Formula, Symmetry, Case, Functional, Remark, Result
gas-phase formation of In(CH3CH2O)(CH3)2 and CH4 from In(CH3)3 and CH3CH2OH by protonolysis, -, -, PW6B95-D3(BJ)//ωB97X-D3(BJ), the same calculation in ωB97M-V missed its lab check on activation energies, "activation enthalpy at 298 K (from separated reactants, singlet path) 32.0 kJ/mol"
clean NiAl(110), -, "ordered monolayer of the amine C6H7N (R-NH2 → RNH2*, R = phenyl), grafting density 4.33 molecules/nm², 2 per simulation cell", BEEF-vdW on rev-vdW-DF2 geometries, not checked against measurements, "reaction energy per molecule (from the uncoated surface and the gas, negative if favourable) -0.56 eV; work function of the uncoated surface 4.89 eV"
monoclinic HfO2(-111) hydroxylated to 2.3 bridged and 2.3 terminal OH groups/nm², -, "O atom (in C6H14O2Ti; bonded to C and Ti, and to Hf of the surface) of the adsorbed product of the step O-H* + O-Ti(OiPr)3* → (O)2Ti(OiPr)2* + iPrOH (earlier: Ti(OiPr)4 binds at O-H and loses OiPr as iPrOH), at a coverage of 0.76/nm²", HSE06 ΔSCF on r²SCAN+rVV10 geometries, "its lab check passed, but had no case like this; the product may have lower forms", "core-level O 1s binding energy (from the vacuum level of the adsorbate-free surface, calibrated to one measured line) 535.95 eV; core-level O 1s binding-energy shift (relative to the substrate's own line) 0.75 eV"
amorphous In-Ga-Zn-O (In:Ga:Zn = 3:1:1), -, "O atom (bonded to 2 In, 1 Ga and 1 Zn; 2.73 Å from the defect) at an O vacancy (charge 0; the missing O was bonded to 1 In and 2 Ga; nearest metals In at 1.5 Å, Ga at 1.6 Å, Ga at 2.4 Å, Zn at 2.7 Å and In at 3.4 Å)", LAK on r²SCAN geometries, such values missed their lab check; a learned potential made the glass, quadrupole coupling C_Q of ¹⁷O -1.93 MHz
Rh, "Fm-3m, #225", "C-H interstitial pair, supercell with 108 lattice sites", RPBE on rescaled r²SCAN geometries, not checked against measurements, "binding energy (of the most stable configuration found, positive if they attract) -0.011 eV"
amorphous In-Ga-Zn oxide (In:Ga:Zn = 5:1:6), -, "H atom (of a hydroxyl; nearest O at 0.969 and 2.35 Å; its O has In at 2.19 Å (which has 5 O), In at 2.19 Å (6 O), In at 2.25 Å (5 O)) at interstitial H (charge +1; as a hydroxyl; nearest metals In at 2.5 Å, In at 2.6 Å, In at 2.7 Å, Ga at 2.7 Å and Zn at 3.0 Å)", LAK on r²SCAN geometries, "such values missed their lab check, which had only other elements; a learned potential made the glass", quadrupole coupling C_Q of ²H 0.292 MHz; field-gradient asymmetry η 0.03
"layered hexagonal GaN alloyed with Be and Ge (25% and 25% of the cation sublattice, respectively), flat layers imposed", -, "zero pressure, one Ga24Be12Ge12N48 SQS", GGA-PBEsol, not checked against measurements, energy relative to the wurtzite phase 438.4 meV per formula unit
Al on Si's site with added H near the interface of nitrided SiO2 on 4H-SiC(11-20), -, "depth 2.1 Å in 4H-SiC, interface 1", HSE, one site in one model; one charge is only metastable; the passivant doesn't stay bonded at the defect; its depth differs with its charge; this method missed its lab check, transition level above valence band of 4H-SiC (0/-1) 4.90 eV
gas-phase reaction of RuF5 with (CH3)2NNH2 to form Ru(CH3N(CH3)NH)F4 by proton transfer and HF elimination, -, -, r²SCAN-D4//ωB97X-D3(BJ), the same calculation in ωB97M-V missed its lab check on transition metals' reaction enthalpies; spin-contaminated; a ground state's spin is unsure, reaction enthalpy at 298 K -158.5 kJ/mol
NbAs, "I4_1md, #109", "freestanding 0.68 nm (112) film, [1-10] transport at 300 K, asymmetrically terminated film of 6 atomic planes, Nb-terminated top side decorated with ordered H adatoms at an areal density of 3.2 nm⁻²", r²SCAN, "not checked against measurements; magnetic here, unlike the bulk, perhaps spuriously; functionals differ widely on its moments", ballistic conductance per width (Fermi level shifted by -0.2 eV) 1.57 G₀/nm; ballistic conductance per width (Fermi level shifted by -0.1 eV) 0.834 G₀/nm; ballistic conductance per width (Fermi level shifted by +0.1 eV) 1.18 G₀/nm; ballistic conductance per width (Fermi level shifted by +0.2 eV) 2.01 G₀/nm
ordered Mg0.25Zn0.75Se, "P-43m, #215", "Zr-on-Mg substitution (Zr_Mg), ordered alloy", HSE, -, "distance from the Zr atom to its nearest neighbour, Se (charge +2) 2.55 Å; displacement of the Zr atom from the lattice site (charge +2) 0.01 Å; distance from the Zr atom to its nearest neighbour, Se (charge +1) 2.59 Å; displacement of the Zr atom from the lattice site (charge +1) 0.01 Å; distance from the Zr atom to its nearest neighbour, Se (charge 0) 2.64 Å; displacement of the Zr atom from the lattice site (charge 0) 0.01 Å"
ordered In0.5Al0.5P, "P-4m2, #115", Co-on-In substitution (Co_In), r²SCAN with HSE06 band edges, a charge may not be stable; this method missed its lab check, lowest stable charge -2 e
rocksalt MgO, -, "Na–N complex (Na_Mg–N_O), charge -1, spin 1/2, about C4v symmetry, nucleus: Mg with 5 O at 2.09 to 2.14 Å and 1 N at 2.12 Å, 2.12 Å from the atom with the most spin, mean of 4 alike", PBEsol on HSE06 geometries, -, quadrupole coupling eQVzz/h of ²⁵Mg -5.43 MHz; net spin on the atom (in its Voronoi cell) -0.002 electrons
"thermal atomic layer deposition of nickel on Ni(111) from Ni(dmap)2 and B2H6, dosed in that order", -, "doses: 10 Pa for 2 s then 100 Pa for 10 s, with 5 s purges, dmap: 1-dimethylamino-2-propoxide", a mean-field microkinetic model on optB88-vdW//rev-vdW-DF2 (worse than guessing on published processes), "this model missed its lab check; the model has no sink for the precursor's carbon, so any that stays limits growth; saturation is unsure, as dense layers rebuild the surface; unlimited, CVD-like growth from an endless supply of gas, with solid B favoured; the precursor alone deposits more if its residues can form a compound", net Ni growth per cycle (300 °C) 0.35 atoms/nm²
MoO2Br2* → MoO2Br* + Br* on Mo(110) precovered with 14.3 Zn/nm², -, slab area 1.12 × 10⁻¹⁴ cm² per cell, rev-vdW-DF2, -, Mo-Br distance in the transition state (breaking bond) 3.17 Å; net Bader charge on the adsorbate in the transition state -0.94 e
Ta2N, "P-31m, #162", "Sc diffusion by exchange with a vacancy, substitutional on the Ta site, paired with V_Ta", PBEsol on r²SCAN geometries, not checked against measurements, solute-vacancy binding energy (positive if they attract) -0.01 eV
ordered Hf0.5Zr0.5O2, "Pc, #7", "Sc–F complex (Sc_Hf–F_O), ordered alloy, ground-state structure in each charge state", HSEsol, the supercell may bias an open shell's anisotropy; not checked against measurements, "slope of the formation energy with tensile biaxial strain in the (001) plane (charge -1, Fermi level at the valence band top) -29 meV/%; slope of the formation energy with tensile strain under uniaxial stress along [100] (charge -1, Fermi level at the valence band top) 30 meV/%"
amorphous In-Ga-Zn-O (In:Ga:Zn = 3:2:1), -, "24 Ga atoms, defect-free quenched configuration #7", HSE06 on r²SCAN geometries, such values missed their lab check; a learned potential made the glass, mean size of the quadrupole coupling C_Q of ⁷¹Ga (over all) 16.6 MHz; mean size of the quadrupole coupling C_Q of ⁷¹Ga (over the 14 bonded to 4 O) 17.2 MHz; mean size of the quadrupole coupling C_Q of ⁷¹Ga (over the 10 bonded to 5 O) 15.8 MHz
"S_Si associated with H near the HfO2/SiO2/Si0.75Ge0.25(001) interface, Si0.75Ge0.25 strained to Si", -, "2.5 Å beneath interface 1 in Si0.75Ge0.25, upper (001) Si0.75Ge0.25–SiO2 interface", r²SCAN, one site in one model; not checked against measurements, binding energy (positive if bound) relative to interstitial H 6.6 Å into the Si0.75Ge0.25 (Fermi level at the CBM of Si0.75Ge0.25) 1.76 eV
h-BN, "P6_3/mmc, #194", "vacancy–C complex (V_N–C_B), at the measured lattice, charge -1, spin 1/2, about C1 symmetry, nucleus: N with 3 B at 1.44 to 1.47 Å, 2.83 Å from the atom with the most spin", r²SCAN on HSE06 geometries, this charge is never the stable one; in a test radical the isotropic part was over 25% off the all-electron value, isotropic ¹⁴N hyperfine coupling a 1.58 MHz; axial ¹⁴N hyperfine coupling b (A∥ = a + 2b) 1.63 MHz
Cr(CO)4⁻ formation from gaseous Cr(CO)4(PH3) by electron-induced dipolar dissociation with loss of PH3⁺, -, -, PBE0-D3(BJ)//ωB97X-D3(BJ), not checked against measurements, thermochemical threshold energy at 0 K 9.36 eV
adsorbed CF2CCHC(CF2)O on θ-CuAl2(101) with mixed Al/Cu termination, -, -, optB88-vdW//rev-vdW-DF2, the same calculation in rev-vdW-DF2 missed its lab check, "formation energy (against H2O(g), CH4(g), HF(g) and H2(g)) 7.98 eV"
the reaction Ir(C2H4)2Cp(g) + 9/4 H2O(g) → Ir(s) + 7/8 CpH(g) + 7/4 C2H4(g) + 9/8 CO2(g) + 21/8 H2(g), -, -, optB88-vdW//rev-vdW-DF2, "this method missed its lab check, putting depositions too far uphill", electronic reaction energy 0.63 eV; reaction free energy with each gas at 1 bar (200 °C) -1.91 eV; reaction free energy with each gas at 1 bar (300 °C) -2.33 eV; reaction free energy with each gas at 1 bar (400 °C) -2.74 eV
Al2O3 on InP(001) with In termination, -, P atom (bonded to 4 In at 2.60 to 2.69 Å; 2.6 Å from the defect's centre; 1.6 Å into the InP from the interface) at an In dangling bond (backed by two P and one O) (charge +1; 0.6 Å into the InP from the interface) in a stack, HSE06 ΔSCF, atoms' shifts narrowly missed their lab check; one small model of the interface; the defect has rebonded away from its first site, core-level P 2p binding-energy shift (relative to the same atom without the defect) 0.68 eV
PtAl2, Fm-3m, "free-standing 1.15 nm diameter [100] nanowire, 36 atoms per repeat, as Al24Pt12", RPBE on rescaled r²SCAN geometries, this method missed its lab check on elements' work functions; partly reconstructed from the ideal cut, work function 4.09 eV
pristine InP(110) surface, -, "etch step *InF + HF(g) → *InF-F + H (on 1 P), where F is shared with In (HF splitting its H-F bond; once the site has reacted with 1 HF), periodic surface cell, 1.47 nm² in area", r²SCAN+rVV10, -, zero-point correction to the activation barrier (from the adsorbed state) -0.12 eV; zero-point correction to the transition-state energy (relative to the separated reactants) -0.08 eV; zero-point correction to the adsorption energy before reaction 0.03 eV; zero-point correction to the reaction energy (from the separated reactants to the product) 0.00 eV
a-GaZnO (Ga:Zn = 1:1), -, "O atom (neighbours Ga at 1.82 Å (which has 4 O), Zn at 1.89 Å (3 O), Ga at 1.91 Å (4 O); 2.81 Å from the defect) at an O vacancy (charge 0; the missing O was bonded to 2 Ga and 1 Zn; nearest metals Zn at 1.4 Å, Ga at 1.7 Å, Ga at 3.0 Å, Ga at 3.1 Å and Ga at 3.4 Å)", LAK on r²SCAN geometries, such values missed their lab check; a learned potential made the glass, quadrupole coupling C_Q of ¹⁷O 4.80 MHz; field-gradient asymmetry η 0.03
Al, "Fm-3m, #225", "Mo_Al + N_i defect complex, supercell with 108 lattice sites", PBEsol on rescaled r²SCAN geometries, "not checked against measurements; the interaction reaches far, so further shells and periodic images may matter; may not be converged with the k-mesh; only an order of magnitude, with no vibrational entropy", "log10 of the equilibrium pairing constant (the pairs' concentration over the product of the lone atoms', all per host atom, in dilute solution at 100 °C) 2.5; log10 of the equilibrium pairing constant (the pairs' concentration over the product of the lone atoms', all per host atom, in dilute solution at 400 °C) 1.9"
solid Ru(C10H16)(cod) (C10H16 has SMILES C=C[CH-]CCC(C)=C([CH2-])C), -, "molecular crystal, orthorhombic, Pbca, Z = 8", rev-vdW-DF2, -, mean Ru-C bond length 2.233 Å; shortest intermolecular C-H contact 2.69 Å; shortest intermolecular H-H contact 2.15 Å; shortest intermolecular C-C contact 3.51 Å
"Si(110), with one H on each top Si atom", -, "etch step (*Si)(*SiH)2SiH + F2(g) → (*Si)(*SiH)2SiF + HF(g) (F2 replacing H), 1.25 nm² cell", r²SCAN+rVV10, not checked against measurements; the molecule's second half may instead land elsewhere or escape, "reaction energy (from the separated reactants to the adsorbed products, before desorption) -6.78 eV; desorption energy of the gaseous product 0.13 eV"
amorphous In-Ga-Zn oxide (In:Ga:Zn = 2:3:1), -, "In atom (bonded to 5 O; 2.68 Å from the defect) at interstitial H (charge -1; as a hydroxyl; nearest metals In at 2.6 Å, In at 2.7 Å, In at 2.7 Å, In at 2.8 Å and In at 2.9 Å)", r²SCAN, "not checked against measurements; a learned potential made the glass; it may ionize in a larger cell; metals trap two of the electrons, and in HSE06 such forms are almost never as stable as charge +1; includes a lasting rearrangement of the glass; without the cell's charged background, about 0.2 eV higher per unit of positive charge; with the core hole its sign may differ", initial-state In 1s binding-energy shift (relative to its element's mean in the defect-free film) -0.17 eV; initial-state In 1s binding-energy shift (relative to the same atom without the defect) 0.01 eV
W2N, "I4_1/amd, #141", Ni-on-W substitution (Ni_W), RPBE on r²SCAN geometries, not checked against measurements; the host's order may not be its lowest, solution energy (against bulk Ni and bulk W) -0.06 eV